Calculations on Nb3Si (#82) with r²SCAN yield a single-axis rms displacement u_rms (Nb, 298 K) of 0.069 Å and a single-axis rms displacement u_rms (Si, 298 K) of 0.073 Å.